First-principles data

| crystal | symmetry | theory | centre of the most intense infrared absorption band [cm-1] | integrated molar absorption coefficient of the strongest IR band [km/mol] | total infrared intensity [km/mol] | frequency of the highest polar LO mode [cm-1] |
|---|---|---|---|---|---|---|
| YCuOS | P4/nmm | r2SCAN meta-GGA | 388 | 1267 | 2656 | 601 |
| CrSO4·3H2O | Cc | r²SCAN+U and HSE06 | 3298 | 3841 | 15684 | 3605 |
| BaWO4 | P2_1/c | r2SCAN meta-GGA | 736 | 653 | 5391 | 923 |
| AgTa2F12 | P-1 | r²SCAN+rVV10 and HSE06 | 581 | 879 | 4384 | 740 |
| Zn4TeSe3 | R3m | r²SCAN+rVV10 and r²SCAN | 196 | 534 | 1318 | 246 |
| BeCr2O4 | Pnma | r²SCAN+U and HSE06 | 674 | 821 | 5387 | 1013 |
| K3Cu3P2 | R-3m | r2SCAN meta-GGA | 322 | 426 | 985 | 384 |
| perovskite KCuF3 | I4/mcm | r²SCAN and HSE06 | 492 | 338 | 983 | 565 |